First-principles data

rSCAN gives ScBN2 (C2/m) (uniaxial [100] strain of +2%) an electronic DOS in a window of about ±0.2 eV centered on the Fermi energy of 0.076 states/eV per atom.
SCAN predicts that Cd2SnS3 (Immm) has an electronic DOS in a window of about ±0.2 eV centered on the Fermi energy of 0.092 states/eV per atom.
r2SCAN gives Cd4Sb2Se (I4/mmm) an electronic DOS in a window of about ±0.2 eV centered on the Fermi energy of 0.394 states/eV per atom.
PBEsol predicts that Ni2AgCu5 (C2/m) has an electronic DOS in a window of about ±0.2 eV centered on the Fermi energy of 0.553 states/eV per atom, a spin polarization near the Fermi level of -5.53 % and a maximum site-projected spin moment of 0.099 μB.
r2SCAN gives Sc2Zn (I4/mmm) an electronic DOS in a window of about ±0.2 eV centered on the Fermi energy of 1.236 states/eV per atom and a mean Fermi velocity ⟨vF⟩ of 2.049 10⁵ m/s.
PBEsol gives NbW7 (P4/mmm) (at 12 GPa) an electronic DOS in a window of about ±0.2 eV centered on the Fermi energy of 0.370 states/eV per atom.
WC gives Cu3SbS4 (P-43m) (-3% biaxial strain in the (110) plane, other dimensions held) an electronic DOS in a window of about ±0.2 eV centered on the Fermi energy of 0.262 states/eV per atom.
HSE12 gives NbWMoSe6 (Cm) (biaxial ε∥ = -3%, (010) plane) an electronic DOS in a window of about ±0.2 eV centered on the Fermi energy of 0.287 states/eV per atom.
PBEsol predicts that HgSn4Se5 (R-3m) has an electronic DOS in a window of about ±0.2 eV centered on the Fermi energy of 0.109 states/eV per atom.
r2SCAN gives NbMoCu3Al3 (Pmm2) (uniaxial [001] strain of +2.4%) an electronic DOS in a window of about ±0.2 eV centered on the Fermi energy of 0.545 states/eV per atom, an E_strain of 2.491 meV atom⁻¹ and a σ (uniaxial, tension positive) of 2.339 GPa.
WC gives Ti2FePt (P4/mmm) an electronic DOS in a window of about ±0.2 eV centered on the Fermi energy of 0.902 states/eV per atom and a mean Fermi velocity ⟨vF⟩ of 2.729 10⁵ m/s.
BEEF-vdW gives CrPt4AuP (P4/mmm) an electronic DOS in a window of about ±0.2 eV centered on the Fermi energy of 0.713 states/eV per atom, a spin polarization near the Fermi level of 62.02 % and a maximum site-projected spin moment of 3.519 μB.
HSE06 predicts that Ti2Ag3 (I4/mmm) (at 15 GPa) has an electronic DOS in a window of about ±0.2 eV centered on the Fermi energy of 0.404 states/eV per atom, a spin polarization near the Fermi level of -5.00 % and a maximum site-projected spin moment of 0.906 μB.
HSE06 predicts that Ta2CoMo6 (C2/m) has an electronic DOS in a window of about ±0.2 eV centered on the Fermi energy of 0.523 states/eV per atom, a spin polarization near the Fermi level of 12.85 % and a maximum site-projected spin moment of 2.115 μB.
r2SCAN gives Y3CoAg2 (P4/mmm) an electronic DOS in a window of about ±0.2 eV centered on the Fermi energy of 0.622 states/eV per atom, a spin polarization near the Fermi level of 12.54 %, a VRH shear modulus G of 34.67 GPa, a Hill-averaged Young's modulus of 89.74 GPa, a c11 of 118.4 GPa and a c12 of 43.06 GPa.
HSEsol gives ordered In1.5Ga0.5NAs (Pmm2) an electronic DOS in a window of about ±0.2 eV centered on the Fermi energy of 0.090 states/eV per atom.
LDA (VWN) gives Ta6Mo (I4/mmm) (at 6 GPa) an electronic DOS in a window of about ±0.2 eV centered on the Fermi energy of 1.168 states/eV per atom.
r2SCAN gives ZrAgGe (I4/mmm) an electronic DOS in a window of about ±0.2 eV centered on the Fermi energy of 0.262 states/eV per atom.
SOGGA predicts that Co4NiCu3 (R-3m) (+1% biaxial strain in the (10-10) plane) has an electronic DOS in a window of about ±0.2 eV centered on the Fermi energy of 1.075 states/eV per atom, a spin polarization near the Fermi level of -71.68 % and a maximum site-projected spin moment of 1.630 μB.
PBEsol predicts that Sn4O5 (C2/m) has an electronic DOS in a window of about ±0.2 eV centered on the Fermi energy of 0.152 states/eV per atom.
r2SCAN gives Pb2Si2CGe3 (Cmm2) (in the Sn2Si2CGe3 lattice) an electronic DOS in a window of about ±0.2 eV centered on the Fermi energy of 0.221 states/eV per atom.
PBEsol gives Ba2IrPtIn4 (Amm2) (uniaxial strain ∥ [010]: +2%, transverse dimensions constant) (remark: doubtful) an electronic DOS in a window of about ±0.2 eV centered on the Fermi energy of 0.380 states/eV per atom.
MS-PBEl predicts that AlB2N2P (Imm2) has an electronic DOS in a window of about ±0.2 eV centered on the Fermi energy of 0.117 states/eV per atom.
PBEsol+SOC predicts that TiCo4Pt3 (I4/mmm) (at 9 GPa) has an electronic DOS in a window of about ±0.2 eV centered on the Fermi energy of 0.999 states/eV per atom, a maximum site-projected spin moment of 1.278 μB and a max. abs. orbital moment on a single atom of 0.072 μB.
MS0 predicts that Ta2ZrS2Se4 (P3m1) has an electronic DOS in a window of about ±0.2 eV centered on the Fermi energy of 0.583 states/eV per atom.
TASK gives Cr4FeAl2O (P-3m1) an electronic DOS in a window of about ±0.2 eV centered on the Fermi energy of 0.758 states/eV per atom, a spin polarization near the Fermi level of 29.92 % and a maximum site-projected spin moment of 2.620 μB.
rev-vdW-DF2 predicts that RhMnSe4 (C2/m) has an electronic DOS in a window of about ±0.2 eV centered on the Fermi energy of 0.487 states/eV per atom, a spin polarization near the Fermi level of 3.89 % and a maximum site-projected spin moment of 2.859 μB.
r2SCAN predicts that SrCu2GeSb2 (P-3m1) (biaxial ε∥ = -1%, (0001) plane) has an electronic DOS in a window of about ±0.2 eV centered on the Fermi energy of 0.094 states/eV per atom, an E_strain of 1.448 meV atom⁻¹ and a half-trace of the in-plane stress tensor (compression negative) of -1.028 GPa.
r2SCAN gives Zr2FeIr2CoAl2 (P-4m2) (uniaxial [001] strain of +1%) an electronic DOS in a window of about ±0.2 eV centered on the Fermi energy of 0.181 states/eV per atom, a spin polarization near the Fermi level of 52.02 %, a maximum site-projected spin moment of 1.406 μB, an E_strain of 1.141 meV atom⁻¹ and a σ (uniaxial, tension positive) of 2.241 GPa.
WC predicts that TiNi4S4 (I-42m) has an electronic DOS in a window of about ±0.2 eV centered on the Fermi energy of 0.821 states/eV per atom.
optB88-vdW gives TaNbB3 (Amm2) (uniaxial [010] strain of +1.5%) an electronic DOS in a window of about ±0.2 eV centered on the Fermi energy of 0.273 states/eV per atom.
SCAN+rVV10 predicts that Ir4B (R-3m) (on the lattice of Pt4B) has an electronic DOS in a window of about ±0.2 eV centered on the Fermi energy of 0.883 states/eV per atom.